Calculations on a chromium-on-indium substitution (Cr_{In}) in ZnInGaO4 (zinc indium gallium oxide) in R3m (direction-averaged, ordered cell, neutral charge state, unpaired electrons: 3) with PBEsol (partly with r2SCAN force constants) + T-matrix and Boltzmann transport (remark: the same calculation in r2SCAN missed its lab check; leaves out scattering by the defect's spin or reorientation; the real, disordered material conducts heat much less well) yield a concentration of defects at which the phonon thermal conductivity at 300 K falls by 10% of 1.8e+20 cm^-3.
With binary-encounter-Bethe (BEB) theory on Hartree-Fock orbitals with an ωB97M-V threshold, we obtain for gaseous MnCl (name: manganese monochloride) (remark: not checked against measurements; Hartree-Fock's electronic state may differ from DFT's) a k_ion (Maxwellian electrons, kBT = 2 eV) of 4.9e-16 m³/s, a k_ion (Maxwellian electrons, kBT = 3 eV) of 2.9e-15 m³/s, a k_ion (Maxwellian electrons, kBT = 5 eV) of 1.5e-14 m³/s and a k_ion (Maxwellian electrons, kBT = 10 eV) of 6.2e-14 m³/s.
With r²SCAN, we obtain for an O atom (bonded to 3 In and 1 Ga; 2.99 Å from the defect) at interstitial H (charge -1; as a hydroxyl; nearest metals In at 2.5 Å, In at 2.6 Å, In at 2.7 Å, Zn at 2.8 Å and In at 2.8 Å) in amorphous mixed oxide of indium, gallium and zinc in the atomic proportions 3:1:1 (remark: not checked against measurements; a learned potential made the glass; metals trap two of the electrons, and in HSE06 such forms are almost never as stable as charge +1; includes a lasting rearrangement of the glass; without the cell's charged background, about 0.2 eV higher per unit of positive charge; with the core hole its sign may differ) an initial-state oxygen 1s core-electron binding energy minus its mean value in the film without defects of 0.01 eV and an initial-state chemical shift of the O 1s XPS binding energy from the same atom's defect-free value of -0.27 eV.
Calculations on electron-impact cracking of GeHCl gas to GeH⁺ + Cl + 2e⁻ with B2GP-PLYP-D3(BJ)//ωB97X-D3(BJ) (remark: not checked against measurements) yield a thermochemical threshold Eth(0 K) of 11.73 eV.
Calculations on a C atom (in C5MoO5; bonded to O and Mo; C-O 1.15 Å, C-Mo 1.97 Å) of the adsorbed product of the step Mo(CO)6 → Mo(CO)5* + CO on (0001)-oriented β-Si3N4 with surface concentrations of 6.0 × 10¹⁴ NH2/cm² and 6.0 × 10¹⁴ NH/cm² (adsorbed at a surface density of 0.67 × 10¹⁴ per cm²) with r2SCAN ΔSCF on r2SCAN+rVV10 geometries (remark: its lab check passed, but had no case like this; the product may have lower forms) yield a C 1s BE (vs. E_vac of the adsorbate-free surface, one-point calibration to experiment) of 290.39 eV.
With r²SCAN, we obtain for Os–vacancy pair on the Al sublattice in Os2Al3 intermetallic in I4/mmm (remark: this method missed its lab check on diffusion in compounds; its lowest form is Os vacancy plus 2 × Os on Al's site; a lower path may exist; uses lower magnetic states in which it wasn't relaxed) a migration barrier along c of 3.24 eV, an activation energy for diffusion along c (formation + migration), stoichiometric crystal at 300 °C of 6.52 eV, a diffusion barrier along [001] with the lowest metastable state along the pathway as the energy zero of 2.62 eV and an Esp − E_unrec (∥ c), saddle point minus unreconstructed defect of 2.70 eV.
With RPBE//rev-vdW-DF2, we obtain for CHC adsorbed on Ir(111) with an O precoverage of 7.8 nm⁻² (supercell area of 1.03 nm²) (remark: the same calculation in rev-vdW-DF2 missed its lab check on clean surfaces) a formation energy referenced to gas-phase CH4 and H2 of 4.54 eV and an E_ads − E_ads(clean surface), positive if weaker of 1.33 eV.
With r²SCAN, we obtain for a Ga atom (neighbours O at 1.89, 1.94, 1.94 and 2.20 Å; H at 1.57 Å; nearest metal Ga at 2.86 Å; 1.57 Å from the defect) at an O vacancy holding two H (charge 0; as two H on metals; the missing O was bonded to 1 In and 2 Ga; nearest metals Ga at 2.1 Å, Ga at 2.4 Å, In at 2.5 Å, Ga at 2.9 Å and Ga at 3.3 Å) in amorphous mixed oxide of indium, gallium and zinc in the atomic proportions 1:4:1 (remark: not checked against measurements; a learned potential made the glass; with the core hole its sign may differ) an initial-state gallium 1s core-electron binding energy minus its mean value in the film without defects of 0.04 eV and an initial-state chemical shift of the Ga 1s XPS binding energy from the same atom's defect-free value of -0.16 eV.